Q: What does r2SCAN meta-GGA give for tetragonal Ca2Cs3I2Cl5 (0 0 1) in No. 139?
A: The ionization potential (IP) is 6.4 eV.